Simulation summary

Q: What does SevenNet-0 (machine-learned potential) give for As substituting for Se in Pb4SSe2Te (space group Cmmm) (1 in 8)?
A: The substitution energy is 1.25 eV.

Task: estimate the r²SCAN result for AlScGa4Y2N8 (space group Amm2, #38).
Answer: formation energy -1.07 eV/atom